First-principles data

r²SCAN run on ScMg5Ag6 (Immm) finished: number of electrons in occupied 3d states per Sc atom = 2.0, centroid of the occupied Sc 3d PDOS (EF = 0) = -1.91 eV, number of electrons in occupied 4d states per Ag atom = 9.9, centroid of the occupied Ag 4d PDOS (EF = 0) = -5.38 eV
r2SCAN+U run on Ca2MgFeO6 (C2/m) finished: number of electrons in occupied 3d states per Fe atom = 5.6, centroid of the occupied Fe 3d PDOS (EF = 0) = -5.37 eV, number of electrons in occupied 2p states per O atom = 5.1, centroid of the occupied O 2p PDOS (EF = 0) = -2.18 eV
r²SCAN run on Mg8Ir2In (Cm) finished: number of electrons in occupied 5d states per Ir atom = 8.8, centroid of the occupied Ir 5d PDOS (EF = 0) = -2.07 eV, number of electrons in occupied 5s states per In atom = 1.7, centroid of the occupied In 5s PDOS (EF = 0) = -5.88 eV, number of electrons in occupied 5p states per In atom = 3.8, centroid of the occupied In 5p PDOS (EF = 0) = -2.50 eV
r²SCAN run on U4PdGa12 (Im-3m) finished: number of electrons in occupied 4s states per Ga atom = 1.0, centroid of the occupied Ga 4s PDOS (EF = 0) = -6.37 eV, number of electrons in occupied 4p states per Ga atom = 1.8, centroid of the occupied Ga 4p PDOS (EF = 0) = -3.26 eV